Compound	Case	Functional	Remark	¹⁷O C_Q [MHz]	Quadrupolar asymmetry
low-density amorphous structure of InGaZnO4 at 5.24 grams per cubic centimetre	O atom (bonded to 1 In and 2 Ga; 3.50 Å from the defect) at interstitial H (charge -1; as H on metal; nearest metals Ga at 1.6 Å, Ga at 2.5 Å, In at 2.7 Å, Ga at 3.2 Å and Ga at 3.8 Å)	DFT (r2SCAN)	such values missed their lab check; a learned potential made the glass; usually not the lowest form at this charge	5.12	0.19